diamond cubic Si (Fd-3m), Se on Si's site next to a vacancy of Si, charge +1, spin 1/2, about Cs symmetry, nucleus: Si with 4 Si at 2.35 to 2.36 Å, 3.83 Å from the atom with the most spin, mean of 2 alike
functional: HSE06
remark: the isotropic part lacks core polarization
principal ²⁹Si hyperfine value (smallest in size): -22.1 MHz
principal ²⁹Si hyperfine value (middle in size): -23.0 MHz
principal ²⁹Si hyperfine value (largest in size): -37.3 MHz